Computed values

monoclinic Cs6Fe2O5 [C2/m] by r2SCAN+U+rVV10 => G 11.4 GPa, E-modulus 30.8 GPa, Poisson's ratio 0.35, ρ 5.04 g/cc, bulk modulus −V(∂P/∂V) 32.7 GPa, elastic anisotropy (universal index) 2.8
SrCa4Rh [Immm] by r2SCAN meta-GGA => imaginary part of the interband dielectric function at 0.5 eV 73, imaginary part of the interband dielectric function at 0.75 eV 35, imaginary part of the interband dielectric function at 1 eV 19, imaginary part of the interband dielectric function at 1.25 eV 12, imaginary part of the interband dielectric function at 1.5 eV 9.4, imaginary part of the interband dielectric function at 2 eV 5.3